1. WAlO4 (Cmmm, #65): rev-vdW-DF2 (remark: doubtful: the average over energy may be far from the value at the Fermi level itself, and can even change the other way) DOS near EF (about ±0.4 eV) 0.192 states/eV per atom
2. La3Pd6Zn2Al (P-3m1, #164): HSEsol DOS near EF (about ±0.4 eV) 0.404 states/eV per atom